Calculated properties

InGaZnO4 (P2/m), Ga vacancy, Ga and Zn ordered in rows, charge 0, spin 1/2, about C1 symmetry, nucleus: In with 6 O at 2.15 to 2.22 Å, 3.88 Å from the atom with the most spin by r2SCAN on HSE06 geometries (remark: the state is in doubt; the isotropic part lacks core polarization) => isotropic hyperfine coupling constant a_iso for ¹¹⁵In -3.98 MHz, axial hyperfine parameter b for indium-115 (with A∥ = a + 2b) 0.36 MHz
bixbyite In2O3 (Ia-3), Ge on In's site next to N on O's site, charge +1, spin 1/2, on the In site with 6 O at a mean 2.18 Å, about C1 symmetry, nucleus: In with 5 O at 2.10 to 2.26 Å and 1 N at 2.50 Å, 2.5 Å from the atom with the most spin by r2SCAN on HSE06 geometries (remark: this charge is never the stable one; the isotropic part lacks core polarization) => isotropic hyperfine coupling constant a_iso for ¹¹⁵In -225 MHz, axial hyperfine parameter b for indium-115 (with A∥ = a + 2b) 11.3 MHz